With r²SCAN, we obtain for MnZnN [Cm] a states at the Fermi level per eV per atom of its element (Zn 3d) of 0.012, a states at the Fermi level per eV per atom of its element (Mn 3d) of 0.51 and a states at the Fermi level per eV per atom of its element (N 2p) of 0.19.

Calculations on La3Si2 [P4/mbm] with r²SCAN yield a log moment slope with log volume of 1.02 and a hydrostatic bulk modulus of 58.1 GPa.

With r²SCAN, we obtain for Sn3TiO8 [Immm] a bulk modulus of 214 GPa.

Calculations on ordered CdTe0.2S0.8 [R3m] with r²SCAN+rVV10 yield a hole mass (in the ab plane) of 0.49 m_e.

With r²SCAN, we obtain for SrGeV2O8 [P-3] an electron density of states mass of 5.7 m_e, an effective density of conduction states at 300 K of 3.4e+20 per cm³, a distance to the next conduction band of 0.26 eV, a hole mass of 3.1 m_e, a hole density of states mass of 9.1 m_e and an effective density of valence states at 300 K of 6.8e+20 per cm³.

With r²SCAN, we obtain for Zn6Sc5Ca [Immm] an electrons per atom (filled shells, Sc 3d) of 2.2, a band centre from the Fermi level (filled shells, Sc 3d) of -1.52 eV, an electrons per atom (filled shells, Zn 3d) of 9.9 and a band centre from the Fermi level (filled shells, Zn 3d) of -7.24 eV.

Calculations on SrPt2O4 [P-1] with r²SCAN yield a states at the Fermi level per eV per atom of its element (Sr 4d) of 0.023, a states at the Fermi level per eV per atom of its element (Pt 5d) of 0.34 and a states at the Fermi level per eV per atom of its element (O 2p) of 0.15.

Calculations on C11H11AgN2O3S [P-1] with r²SCAN+rVV10 yield a mean electron mass of 2.40 m_e.

With r²SCAN, we obtain for Pt9PdMg2 [P4/mmm] a unscreened plasma energy of free electrons of 4.73 eV, a least unscreened plasma energy over polarisations of 4.32 eV, a lowest plasmon of 21.19 eV, a plasmonic quality −ε1/ε2 at 633 nm of 0.73, a sunlight absorbed by an opaque piece of 26 % and a daylight through a 10 nm film of 19 %.

Calculations on Pd4Sc2CaGe4 [Immm] with r²SCAN yield a mean Bader charge (Ca) of 1.42 e, a mean Bader charge (Sc) of 1.60 e, a mean Bader charge (Pd) of -0.70 e and a mean Bader charge (Ge) of -0.45 e.

Calculations on SnNiCu2 [Pmmn] with r²SCAN yield a calculated band gap with spin-orbit coupling of 0.00 eV.

Calculations on C14H10O2 [P-1] with r²SCAN+rVV10 yield an electron mass (at 16° from b) of 9.7 m_e, an electron mass (at 25° from the normal to the bc plane) of 18 m_e and an electron mass (at 18° from [10−1]) of 29 m_e.

Calculations on NiDyGe2 [Immm] with r²SCAN yield a field gradient Vzz (Ni) of 2.38 ×10²¹ V/m², a field gradient's asymmetry (Ni) of 0.97, a quadrupole coupling size (Ni) of 9.33 MHz and a highest NQR line (Ni) of 5.35 MHz.

Calculations on SmRh3Si2 [P6/mmm] with r²SCAN yield a unscreened plasma energy of free electrons of 5.14 eV, a least unscreened plasma energy over polarisations of 2.90 eV, a lowest plasmon of 18.62 eV, a sunlight absorbed by an opaque piece of 39 %, a daylight through a 10 nm film of 26 % and a width of hyperbolic range of 0.21 eV.

Calculations on PtTe2Se2 [C2/m] with r²SCAN+rVV10 yield a permittivity at 633 nm (ε1) of 7.1 and a permittivity at 633 nm (ε2) of 18.

Calculations on inverse spinel In2MgO4 [P4122] with HSE yield a calculated least direct gap of 3.07 eV and a calculated band gap with spin-orbit coupling of 3.05 eV.

With HSE, we obtain for RbAmW2O8 [C2/c] a calculated band gap of 3.47 eV.

Calculations on AgLuCaS3 [C2/m] with r²SCAN yield a distance to the next valence band of 0.68 eV.

With r²SCAN+rVV10, we obtain for Nb4PTe4 [Pbam] a mean Bader charge (Nb) of 1.04 e, a mean Bader charge (P) of -1.40 e and a mean Bader charge (Te) of -0.69 e.

Calculations on ZrMo2O8 [Pmn21] with r²SCAN yield an electron mass (along a) of 0.70 m_e, an electron mass (along c) of 1.0 m_e and an electron mass (along b) of 1.6 m_e.

Calculations on Eu3K9Si12O32F2 [P-1] with r²SCAN yield an electrons per atom (filled shells, K 3p) of 6.0, a band centre from the valence band top (filled shells, K 3p) of -11.91 eV, an electrons per atom (filled shells, Eu 5d) of 1.2, a band centre from the valence band top (filled shells, Eu 5d) of -2.99 eV, an electrons per atom (filled shells, Eu 4f) of 6.2 and a band centre from the valence band top (filled shells, Eu 4f) of -0.69 eV.

With r²SCAN+U, we obtain for Mn2K3Cl2F5 [I4/mmm] an energy above hull of 0.0 meV/atom and a density of 3.02 g/cm³.

With r²SCAN, we obtain for In2Pd3Sc2 [R-3m] an absorption of a small sphere in water (400 to 700 nm) of 17 μm²/μm³ and an absorption of a small sphere in water (700 to 1350 nm) of 5.4 μm²/μm³.

Calculations on Pt9La2Ba [R-3m] with r²SCAN yield a nearest neighbours (Pt–Pt) of 2.72 Å, a nearest neighbours (La–Pt) of 3.12 Å and a nearest neighbours (Ba–Pt) of 3.20 Å.